When trigonal Cl6CsInPb (P312) (-0.75% biaxial strain in the (0001) plane) is calculated with PBEsol+D3(BJ), the theoretical smallest direct gap is 3.554 eV. We ran HSE06 on hexagonal Mg3N2 (P63/mmc) and found that its theoretical smallest direct gap is 2.478 eV. When Mg3N2 (anti-bixbyite, Ia-3) is measured, the band gap is 2.8 eV. When tetragonal Al2Ga2InP5 (I-4m2) (-1.5% biaxial strain in the (001) plane) is calculated with HSE06, the theoretical smallest direct gap is 2.127 eV. When triclinic C8H12N4 (P-1) is calculated with r²SCAN-L, the theoretical smallest direct gap is 3.192 eV. We ran SCAN0 on tetragonal Fe2NiPtSn4V4 (I-4) (on the lattice of Nb4Fe2NiPtSn4) and found that its theoretical smallest direct gap is 1.927 eV. When triclinic Bi2C15O15W3 (P-1) is calculated with HSE06, the theoretical smallest direct gap is 2.775 eV. When orthorhombic In2O12W3 (Pbcn) is calculated with DD-RSH-CAM, the theoretical smallest direct gap is 8.663 eV. When triclinic C14H10N4O4 (P-1) is calculated with HISS, the theoretical smallest direct gap is 5.043 eV. When AuScO2 (R-3m) (on the lattice of AgScO2) is calculated with evGW@r²SCAN, the theoretical smallest direct gap is 3.646 eV. When tetragonal AuH3K (I4/mmm) is calculated with GW (G0W0@r²SCAN), the theoretical smallest direct gap is 2.986 eV. When Li5NBr2 (Immm) is calculated with DD-RSH-CAM, the theoretical smallest direct gap is 4.548 eV. We ran r²SCAN+rVV10 on tetragonal CSe2 (P42/mnm) (at 0.5 GPa) and found that its theoretical smallest direct gap is 2.256 eV. When AuNbS3 (P21/m) is calculated with HSE06+D3(BJ), the theoretical smallest direct gap is 0.772 eV. When rhombohedral Ge3Ru2 (R-3c) is calculated with HSE06, the theoretical smallest direct gap is 1.096 eV. When Ge3Ru2 (tetragonal high-temperature phase, P-4c2) is measured, the band gap is 0.34 eV (high-temperature phase, gap derived from resistivity, resistivity vs temperature). When triclinic C9H8INO2S (P-1) (at 1.5 GPa) is calculated with r2SCAN, the theoretical smallest direct gap is 3.043 eV. When Zn5HgSe3Te3 (P3m1) (at 1.5 GPa) is calculated with r2SCAN, the theoretical smallest direct gap is 0.795 eV. We ran HSE06 on cubic BiF6Tl (Fm-3m) (-1.2% uniaxial strain along [001]) and found that its theoretical smallest direct gap is 4.359 eV, its harmonic mean of the directional hole effective masses is 0.673 mₑ, its strain energy is 2.080 meV per atom and its uniaxial stress (tension positive) is -2.345 GPa. We ran HSE06 on rhombohedral Al2B2GaP5 (R3m) and found that its theoretical smallest direct gap is 1.739 eV and its median optical transition energy E_med is 5.971 eV. When monoclinic CF4 (C2/c) (at 4 GPa) is calculated with HISS, the theoretical smallest direct gap is 14.27 eV. When orthorhombic BaHfS4Sr (Cmmm) (+1% biaxial strain in the (001) plane) is calculated with vdW-DF3-opt2, the theoretical smallest direct gap is 0.750 eV. We ran HSE06 on C54 Al2Ru (+1% biaxial strain in the (001) plane) and found that its theoretical smallest direct gap is 1.706 eV, its strain energy is 3.148 meV per atom and its mean biaxial stress (tension positive) is 3.620 GPa. We ran evGW0@PBEsol on monoclinic AgO3S (P21/m) and found that its theoretical smallest direct gap is 3.165 eV. When Hf2Sn2S5Se3 (Pm) (on the lattice of Hf2Ti2S5Se3) is calculated with HSE06+D3, the theoretical smallest direct gap is 1.416 eV. We ran HSE06 on monoclinic BaCs2Ge2Te4 (C2/m) (on the lattice of Cs2BaSn2Te4) and found that its theoretical smallest direct gap is 1.143 eV.